r2SCAN+rVV10 predicts that the reaction Si2H6 → SiH2(SiH3)* + H* (opening one of the surface's Si-Ge bonds) on Si0.5Ge0.5(100)-(2×1) with the dangling bond of each dimer atom saturated by one H (1.22 nm² periodic slab model) (remark: one random arrangement of the alloy) has a Si-Ge distance at the transition state (a bond that the reaction forms) of 3.46 Å, a H-Si distance at the transition state (a bond that the reaction forms) of 1.74 Å, a Si-H distance at the transition state (a bond that the reaction breaks) of 1.55 Å, a Ge-Si distance at the transition state (a bond that the reaction breaks) of 3.39 Å, a lower bound on the transition state's imaginary frequency of 137 cm-1 and a zero-point correction to the transition-state energy (relative to the separated reactants) of 0.00 eV. r2SCAN+rVV10 gives the reaction SiHCl3(g) → SiCl3* + H* (dissociative adsorption) at the two atoms of one dimer (bare Ge and bare Ge) on clean Ge(001)-2x1 (2.56 nm² simulation cell) a Si-Ge distance at the transition state (a bond that the reaction forms) of 2.81 Å, a H-Ge distance at the transition state (a bond that the reaction forms) of 1.88 Å, a Si-H distance at the transition state (a bond that the reaction breaks) of 1.58 Å and a lower bound on the transition state's imaginary frequency of 94 cm-1.